{"compound": "2H-Si0.5Ge0.5", "system": "(11-20) surface, 11.9-Å-thick slab passivated with hydrogen", "method": "HSE06 hybrid DFT", "electron affinity [eV]": 3.08}
{"compound": "3R-molybdenum diselenide", "space_group": "R3m, no. 160", "system": "2D slab, 3-layer-thick film", "method": "optB86b-vdW", "remark": "doubtful", "electron affinity [eV]": 4.13}
{"compound": "β-silicon nitride", "system": "(0001) surface, 4.4 Å slab", "method": "PW91", "electron affinity [eV]": 4.58, "expt.": "Si3N4 (amorphous): electron affinity 2.1 eV"}
{"compound": "wurtzite gallium(III) phosphide", "system": "(11-20) surface, 5.7 Å slab", "method": "DFT-LDA", "electron affinity [eV]": 4.87, "expt.": "GaP (F-43m): electron affinity 4 eV (300 K)"}
{"compound": "Zn2Cd2MgTe5", "space_group": "Imm2, no. 44", "system": "(010) surface, 4.5 Å slab", "method": "DFT (PBEsol)", "electron affinity [eV]": 3.36}
{"compound": "HgCd2SSe2", "space_group": "Imm2, no. 44", "system": "(100) surface, 4.3 Å slab", "method": "DFT (PBEsol)", "electron affinity [eV]": 4.09}
{"compound": "ordered InAs0.8Sb0.2", "space_group": "I-4m2, no. 119", "system": "(100) surface, 6.6 Å slab", "method": "DFT (PBEsol)", "electron affinity [eV]": 4.55}
{"compound": "SnGeSSe", "space_group": "Pmc2_1, no. 26", "system": "(110) surface, 14.6 Å slab", "method": "DFT (PBEsol)", "electron affinity [eV]": 4.10}
{"compound": "alpha-cesium chloride", "space_group": "Pm-3m, no. 221", "system": "(110) surface, 17.3 Å slab", "method": "revPBE", "electron affinity [eV]": 0.87}
{"compound": "ordered Sn0.25Si0.75", "space_group": "P-3m1, no. 164", "system": "(10-10) surface, 10.5-Å-thick slab passivated with hydrogen", "method": "DFT (PBE)", "electron affinity [eV]": 3.95}
{"compound": "VBGe2", "space_group": "P3m1, no. 156", "system": "(11-20) surface, 7.2 Å slab", "method": "r2SCAN meta-GGA", "electron affinity [eV]": 4.67}
{"compound": "germanium monotelluride (GeTe)", "system": "neutral Te on the Ge site (Te_{Ge}) in a sheet, supercell of 36 atoms", "method": "HSE06 hybrid DFT", "electron affinity [eV]": 3.73}